We ran PBEsol on Nb1 S1 Te1 [F-43m, #216] (with the lattice vectors of PtSTe) and found that its mean distance to the nearest neighbour is 2.580 Å and its mean distance from the Nb site to its 6 nearest neighbours is 2.662 Å.

When Sc2Te3 [Fddd] (+1.2% shear strain between [100] and [001]) is calculated with HSE06, the mean distance to the nearest neighbour is 2.899 Å, the shortest distance from Te to its first shell of neighbours is 2.892 Å and the longest distance from Te to its first shell of neighbours is 2.968 Å.

When Pt4ZnO8 [R-3m] (on the lattice of Ni4ZnO8) is calculated with r2SCAN, the mean distance to the nearest neighbour is 2.005 Å and the mean distance from the Pt site to its 6 nearest neighbours is 2.039 Å.

We ran PBEsol on Fe3Al [Fm-3m] (-3.6% uniaxial strain along [111], other dimensions held) and found that its mean distance to the nearest neighbour is 2.360 Å, its shortest distance from Fe to its first shell of neighbours is 2.357 Å and its longest distance from Fe to its first shell of neighbours is 2.444 Å.